Q: What does HSE06 on r2SCAN geometries give for a Zn atom (bonded to 4 O; 3.02 Å from the defect) at interstitial H (charge -1; as H on metal; nearest metals Ga at 1.6 Å, Ga at 2.3 Å, Ga at 2.8 Å, Ga at 2.9 Å and Zn at 3.0 Å) in amorphous GaZnO_x (Ga/Zn = 5/1) (remark: such values missed their lab check; a learned potential made the glass; usually not the lowest form at this charge; the sign means little, as η is near 1)?
A: The quadrupole coupling C_Q of ⁶⁷Zn is 11.6 MHz.

Task: estimate the RPBE//rev-vdW-DF2 result for the surface reaction CH$_{2}$NCCH* → CHCN* + CH$_{2}$* on θ-phase CuAl$_{2}$(101) (Al/Cu termination).
Answer: activation barrier from the adsorbed reactant 0.97 eV and energy of the transition state relative to the gas-phase reactant -0.66 eV

Task: estimate the r2SCAN result for a defect pair of N on the S site and Nb on the Mo site in 2H-MoS$_{2}$ [P6$_{3}$/mmc] (2H polytype, at the measured lattice, charge 0) (remark: such values missed their lab check, which had only other elements).
Answer: initial-state Mo 3d binding-energy shift from the perfect crystal (mean over 2 atoms 2.4 Å from the defect's centre) -0.08 eV, initial-state S 2p binding-energy shift from the perfect crystal (one atom 2.4 Å from the defect's centre) -0.50 eV, initial-state S 2p binding-energy shift from the perfect crystal (mean over 2 atoms 2.7 Å from the defect's centre) -0.32 eV, initial-state S 2p binding-energy shift from the perfect crystal (mean over 2 atoms 3.2 Å from the defect's centre) -0.34 eV, initial-state Mo 3d binding-energy shift from the perfect crystal (mean over 2 atoms 3.4 Å from the defect's centre) -0.14 eV and initial-state S 2p binding-energy shift from the perfect crystal (mean over 2 atoms 3.4 Å from the defect's centre) -0.15 eV

Task: estimate the PBE0-D3(BJ)//ωB97X-D3(BJ) result for the gas-phase dissociative electron attachment e⁻ + Hf(CF3)(NMe2)3 → Hf(NMe2)3⁻ + CF3 (remark: not checked against measurements).
Answer: thermochemical threshold energy at 0 K 3.46 eV

Q: What does r2SCAN+rVV10 give for Pd_4/θ-TaN(0001):NH (1 ML, on the next N sites) (unreacted with the surface) (remark: this method missed its lab check; a lower flat form between the capping groups may have been missed; the program warned about an electronic state; the slab's magnetism may be an artefact; an idealized termination)?
A: The energy of the heaped or upright form less the flat-lying form is -1.18 eV.

Task: estimate the DD-PBE0 on HSE06 geometries result for a defect pair of S on a lattice site and N in an interstitial position in diamond cubic Si [Fd$\bar{3}$m] (charge 0, spin 1/2, about Cs symmetry, nucleus: Si with 4 Si at 2.36 to 2.37 Å, 5.91 Å from the atom with the most spin, mean of 2 alike) (remark: the cell is far too small for this state; the isotropic part lacks core polarization).
Answer: isotropic ²⁹Si hyperfine coupling a -20.2 MHz and axial ²⁹Si hyperfine coupling b (A∥ = a + 2b) -0.58 MHz

Q: What does r2SCAN with half a core hole give for an O atom (of a hydroxyl; neighbours Zn at 2.01 Å (which has 4 O), In at 2.17 Å (5 O); H at 0.968 Å; 0.97 Å from the defect) at interstitial H (charge +1; as a hydroxyl; nearest metals Zn at 2.4 Å, In at 2.7 Å, In at 2.8 Å, In at 3.0 Å and In at 3.5 Å) in amorphous In-Zn oxide (In:Zn = 5:1) (1 eV broadening, energy scale calibrated to ZnO's measured peak) (remark: not checked against measurements; a learned potential made the glass)?
A: The peak cross-section of the O K-edge absorption (1st of 2 peaks) is 1.34 Mb and the peak cross-section of the O K-edge absorption (2nd of 2 peaks) is 0.59 Mb.

Q: What does DD-PBE0 on HSE06 geometries give for Be on the In site in bixbyite In$_{2}$O$_{3}$ [Ia$\bar{3}$] (charge 0, spin 1/2, on the In site with 6 O at a mean 2.19 Å, about C1 symmetry, nucleus: O with 3 In at 2.18 to 2.25 Å, with the most spin) (remark: a lower, rearranged state exists)?
A: The isotropic ¹⁷O hyperfine coupling a is -48.5 MHz, the axial ¹⁷O hyperfine coupling b (A∥ = a + 2b) is -126 MHz, the quadrupole coupling eQVzz/h of ¹⁷O is -12.9 MHz and the net spin on the atom (in its Voronoi cell) is 0.855 electrons.

Task: estimate the binary-encounter-Bethe (BEB) theory on G0W0 levels//ωB97X-D3(BJ) result for gaseous Zn(OH) (name: hydroxozinc) (remark: not checked against measurements).
Answer: electron-impact ionization rate coefficient (Maxwellian electrons, kT = 2 eV) 2.3e-16 m³/s, electron-impact ionization rate coefficient (Maxwellian electrons, kT = 3 eV) 1.5e-15 m³/s, electron-impact ionization rate coefficient (Maxwellian electrons, kT = 5 eV) 8.4e-15 m³/s and electron-impact ionization rate coefficient (Maxwellian electrons, kT = 10 eV) 3.9e-14 m³/s

Task: estimate the PBEsol on HSE06 geometries result for a defect pair of C on the Si site and S on the O site in alpha-quartz SiO$_{2}$ [P3$_{2}$21] (charge +1, spin 1/2, about C1 symmetry, nucleus: S with 1 Si at 2.09 Å, part of the defect and with the most spin).
Answer: quadrupole coupling eQVzz/h of ³³S -40.9 MHz and net spin on the atom (in its Voronoi cell) 0.830 electrons

Task: estimate the PBE0-D3(BJ)//ωB97X-D3(BJ) result for an intermediate of the gas-phase ligand exchange MnCp2 + AlCl3 → MnCpCl + AlCpCl2 (sextet, with both the old and the new bonds) (remark: not checked against measurements; a ground state's spin is unsure).
Answer: enthalpy at 298 K relative to the separated reactants -129.5 kJ/mol

Q: What does r2SCAN+rVV10 give for the reaction Y(acac)2* + F* + Sn(acac)2(g) → Y(acac)3* + SnF(acac)(g) at the added Y atom (originally bonded to 6 F) on YF$_{3}$(010) with a single extra YF$_{3}$ formula unit (1.66 nm² cell) (remark: not checked against measurements)?
A: The reaction energy of the ligand's uptake is -0.06 eV.

Task: estimate the r2SCAN result for the F-43m ZnTe host with sodium incorporated at 1.56% of the zinc lattice positions (2.8×10²⁰ cm⁻³) (periodic array of neutral dopants, at the undoped r2SCAN+rVV10 lattice, no spin-orbit coupling) (remark: the same calculation in HSE06 missed its lab check).
Answer: rise of the absorption edge (undoped host with as many holes in rigid bands) 0.198 eV, optical effective mass (undoped host with as many holes in rigid bands) 0.509 m_e and unscreened plasma energy (undoped host with as many holes in rigid bands) 0.868 eV

Task: estimate the HSE06 ΔSCF on r2SCAN geometries result for an In atom (with a share of the trapped electrons; neighbours O at 2.08, 2.15 and 2.16 Å; nearest metal In at 2.83 Å; 4.87 Å from the defect) at interstitial H (charge -1; as a hydroxyl; nearest metals Zn at 2.4 Å, In at 2.7 Å, In at 2.8 Å, In at 2.8 Å and Ga at 3.4 Å) in non-crystalline In–Ga–Zn oxide with [In]:[Ga]:[Zn] = 4:2:3 (remark: not checked against measurements; a learned potential made the glass; it may ionize in a larger cell; metals trap two of the electrons, and in HSE06 such forms are almost never as stable as charge +1; includes a lasting rearrangement of the glass; without the cell's charged background, about 0.2 eV higher per unit of positive charge).
Answer: core-level In 3d binding-energy shift (relative to its element's mean in the defect-free film) -0.52 eV

Task: estimate the r2SCAN result for an isolated 1.42 nm thick (100) slab of cubic intermetallic Mo$_{3}$Al [Pm$\bar{3}$n] (11 atomic layers, both faces Al/Mo-terminated).
Answer: relaxed interlayer spacing (layers 1 and 2 from the top) 1.021 Å, relaxed interlayer spacing (layers 2 and 3 from the top) 1.373 Å and relaxed interlayer spacing (layers 3 and 4 from the top) 1.189 Å

Task: estimate the PBEsol result for H diffusion along the coincidence interface of Ir(111) with β-Si$_{3}$N$_{4}$(0001) (matched at 25:3 surface cells, rotated by 30°, Si3N4 strained by 3.2% and 3.2%) (remark: the same calculation in r2SCAN missed its lab check; an idealized interface; some host atoms leave their sites in the lowest form).
Answer: activation energy including any defect formation (along [-101]) 1.24 eV, activation energy including any defect formation (along [1-21]) 1.24 eV, activation energy in the easiest direction minus the bulk's 0.81 eV and activation energy in the easiest direction minus the bulk's, plus the segregation energy -1.03 eV

Q: What does ωB97X-D3(BJ) give for the gas-phase ligand exchange Co(acac)2 + Si2H6 → CoH(acac) + CH3C(O)CHC(CH3)OSiH2SiH3 (acac: acetylacetonate)?
A: The reaction entropy at 298 K and 1 bar is 39.2 J/(mol K) and the zero-point contribution to the reaction enthalpy is -1.0 kJ/mol.

Q: What does rev-vdW-DF2//r2SCAN+rVV10 give for Ti(NMe2)4 adsorbed on chlorinated rutile TiO2(110), with 2.6 terminal Cl and 2.6 bridging Cl per nm² (coverage 0.87 per nm², intact) (remark: not checked against measurements; its spin isn't that in which it was relaxed; the gap nearly closes, so it's sensitive to the cell and method; depends on the slab's thickness)?
A: The adsorption energy (negative if bound) is -1.06 eV.

Q: What does r2SCAN give for polar orthorhombic HfO$_{2}$ (space group 29) with cation-site Sc at 6.25% and compensating O vacancies on 1.56% of the O sublattice (clamped to the polar phase's (001) plane at +3% biaxial strain, in its own lowest orientation, one quasi-random Hf30Sc2O63 cell) (remark: not checked against measurements)?
A: The calculated band gap (counting any defect levels) is 4.1 eV.

Q: What does transition-state theory on rev-vdW-DF2//r2SCAN+rVV10 give for the reaction N-H* + SiCl4 → N-SiCl3* + HCl (first ligand exchange) on TiN(111) surface with every next-layer N site occupied by NH (0.93 nm² cell) (remark: r2SCAN+rVV10 missed its lab check on barriers; a higher saddle may lie on the way)?
A: The log10 of the rate constant of crossing the barrier in s⁻¹ (from the adsorbed state, 300 °C) is 2.8 and the log10 of the rate constant of crossing the barrier in s⁻¹ (from the adsorbed state, 400 °C) is 4.1.

Q: What does HSE06 give for a •C≡Si_3 centre near the polar-face 4H-SiC/SiO$_{2}$ interface (0.8 Å into the 4H-SiC from interface 2, the C face, (000-1), of 4H-SiC against SiO2, total charge 0, reaction: C-H + HCl → C-Cl + H2) (remark: one path at one site in one model; the reactants have a lower arrangement; not checked against measurements)?
A: The forward barrier is 6.02 eV.

Q: What does r2SCAN give for orthorhombic hafnium oxide HfO$_{2}$ [Pca2$_{1}$] (polar orthorhombic structure, axes b < c < a, in shear on (110) along [001], other stresses relaxed)?
A: The stiffness of the softest long-wavelength acoustic wave (at 8.8% shear strain) is 2.7 GPa.

Task: estimate the PBEsol on r2SCAN geometries result for Ir migration by the vacancy mechanism in NbSi2 [P6222] (on Si's site, paired with a vacancy of Si) (remark: the same calculation in r2SCAN missed its lab check).
Answer: activation energy of diffusion at a fixed vacancy concentration 0.44 eV

Q: What does r2SCAN+rVV10 give for an N atom (in C6H18N3Ti; bonded to 2 C and Ti; one of 3 alike) of the adsorbed product of the step Ge-H* + Ti(NMe2)4 → Ge-Ti(NMe2)3* + HNMe2 on Ge(100)-(2×1), with one H on each dimer atom (coverage 0.78 per nm²) (remark: the product may have lower forms)?
A: The shortest bond length N-C is 1.44 Å, the longest bond length N-C is 1.45 Å, the bond length N-Ti is 1.88 Å and the height above the adsorbate-free surface's top heavy atom is 3.8 Å.

Q: What does B3LYP-D4/C-PCM give for the second transition state in the aqueous cleavage of the Sn-O bond of Sn(CH3)(OH)2-OSn(OH)2CH3 (a cluster model of a tin-oxo resist) by H2O2 (keeping its O-O bond) (3 further explicit waters, etchant at 1 mol/L, a path on which the metal first binds the new group; at this point: H transfer)?
A: The Sn-O distance (bond to the leaving group) is 2.065 Å and the magnitude of the imaginary frequency is 465 cm-1.

Q: What does binary-encounter-Bethe (BEB) theory on G0W0 levels//ωB97X-D3(BJ) give for gaseous Ru(CO)2(PMe3) (name: dicarbonyl(trimethylphosphine)ruthenium) (remark: not checked against measurements)?
A: The total electron-impact ionization cross section at 8 eV is 0.634 Å², the total electron-impact ionization cross section at 10 eV is 1.99 Å², the total electron-impact ionization cross section at 12 eV is 3.53 Å², the total electron-impact ionization cross section at 15 eV is 6.09 Å², the total electron-impact ionization cross section at 20 eV is 11.9 Å² and the total electron-impact ionization cross section at 30 eV is 20.1 Å².

Task: estimate the r2SCAN molecular dynamics result for one impact of a neutral 50 eV Ar atom on bare W(110) (incident at 75° from the normal, on a line that passes 1.83 Å from W at the top and 1.43 Å from W at the top, slab at 0 K, depths below the host's highest atom, negative above it) (remark: one trajectory, not a mean).
Answer: distance from the projectile to its nearest atom (at 25.9 fs) 3.25 Å, distance from the projectile to its nearest atom (at 30.1 fs) 3.19 Å, distance from the projectile to its nearest atom (at 63.9 fs) 2.18 Å, distance from the projectile to its nearest atom (at 78.6 fs) 2.03 Å, distance from the projectile to its nearest atom (at 89.9 fs) 2.52 Å and distance from the projectile to its nearest atom (at 119.6 fs) 3.03 Å

Task: estimate the rev-vdW-DF2 result for the band of the rock of CH3 bonded to Si (the highest in wavenumber of 3 such; 3 modes per cell) at the reacting site after the step O-H* + SiMe3(NMe2) → O-SiMe3* + HNMe2 on Si0.5Ge0.5(100), with OH on each dimer's Si and H on its Ge, on alternate sides of the row (1.2 nm² cell) (remark: one random arrangement of the alloy; the product may have lower forms).
Answer: harmonic wavenumber (intensity-weighted mean) 845 cm-1

Task: estimate the optB88-vdW//rev-vdW-DF2 result for TiF$_{4}$ on Al-terminated Al$_{3}$Ti(110) with a preadsorbed CH$_{3}$ density of 7.1 × 10¹⁴ cm⁻² (1.4 nm² cell) (remark: the layer has a lower arrangement that the search missed; the search may have missed a lower arrangement of the layer; the layer is metastable; a rough estimate, and no saddle).
Answer: energy to press the molecule through the layer, relative to the gas 0.42 eV

Q: What does optB88-vdW on rev-vdW-DF2 geometries give for an ordered monolayer of the carboxylic acid C11H5F17O2 (R-COOH → RCOO* + ½ H2, R = 1H,1H,2H,2H-perfluorodecyl) on bare WC(0001), ending in W (remark: this kind of calculation missed its lab check; at one density or more, a carboxylate has bent over, and binds through its carbon too)?
A: The packing density with the lowest energy per molecule (out of 2.28, 2.73 and 3.42) is 3.42 molecules/nm².

Task: estimate the rev-vdW-DF2 result for outward H diffusion at Ru(10$\bar{1}$1) (1.5 H atoms/nm², from its most stable site 2.15 to 4.3 Å deep to that up to 2.15 Å deep) (remark: this method missed its lab check).
Answer: overall barrier (without zero-point energy) 0.50 eV, zero-point correction to the barrier 0.05 eV and rate prefactor (300 °C) 8.8e+12 s⁻¹

Task: estimate the r2SCAN ΔSCF on r2SCAN+rVV10 geometries result for an O atom (bonded to C and In; accepting an H bond from O; one of 6 alike) of intact adsorbed In(acac)3 on hydroxylated α-Al2O3(0001), with 15.3 bridging OH per nm² (coverage 0.73 per nm²) (remark: its lab check passed, but had no case like this).
Answer: core-level O 1s binding energy (from the vacuum level of the adsorbate-free surface, calibrated to one measured line) 535.88 eV, core-level O 1s binding-energy shift (relative to the substrate's own line) 1.64 eV, initial-state part of the O 1s shift (relative to the substrate's own line) 1.80 eV and final-state (screening) part of the O 1s shift (relative to the substrate's own line) -0.16 eV